Computed values

r2SCAN+rVV10 predicts that a free-standing (111) slab of nonpolar orthorhombic (Pbcn) HfO<sub>2</sub> with 5 cation layers (Miller indices referred to a 4.9 × 5.7 × 5.2 Å cell, clean surface) (remark: this method missed its lab check) has an interlayer relaxation between cation layers 1 and 2 relative to the bulk (numbered from the surface, averaged over both faces) of -0.2 % and an interlayer relaxation between cation layers 2 and 3 relative to the bulk (numbered from the surface, averaged over both faces) of 0.1 %.

r2SCAN+rVV10 predicts that an unsupported 2-cation-layer ZrO<sub>2</sub> (111) slab cleaved from the cubic Fm-3m phase (clean slab with symmetry constraints) (remark: this method missed its lab check; keeps its phase only while its symmetry is held) has an interlayer relaxation between cation layers 1 and 2 relative to the bulk (numbered from the surface, averaged over both faces) of -2.9 %.

r2SCAN+rVV10 gives a vacuum-separated Hf<sub>0.5</sub>Zr<sub>0.5</sub>O<sub>2</sub> (100) slab containing 6 cation layers and constructed from the monoclinic structure (space group P21/c) (layered Hf/Zr ordering, 1 adsorbed H<sub>2</sub>O per face, 27 Å² surface cell) (remark: not checked against measurements) an interlayer relaxation between cation layers 1 and 2 relative to the bulk (numbered from the surface, averaged over both faces) of 0.2 %, an interlayer relaxation between cation layers 2 and 3 relative to the bulk (numbered from the surface, averaged over both faces) of 0.1 % and an interlayer relaxation between cation layers 3 and 4 relative to the bulk (numbered from the surface, averaged over both faces) of -0.2 %.